Within RPBE, a single Cu adatom at a B-type step on Cu(111) with Co in every other edge site (remark: the same calculation in r2SCAN+rVV10 missed its lab check on metal adatoms; the added element's arrangement is assumed) is found to have an Ead at the lower side of the step edge (isolated-atom reference, negative = stable) of -2.870 eV.
a single Rh adatom at a close-packed step of Ir(100) was studied in RPBE (remark: the same calculation in r2SCAN+rVV10 missed its lab check on metal adatoms), where its Ead at the lower side of the step edge (isolated-atom reference, negative = stable) equals -5.200 eV.
Within r2SCAN+rVV10, a single adatom of Ni at a step of type A (square microfacet) on Ru(0001) (remark: this method missed its lab check on metal adatoms; the slab's magnetism may be an artefact) is found to have an Ead at the lower side of the step edge (isolated-atom reference, negative = stable) of -4.949 eV.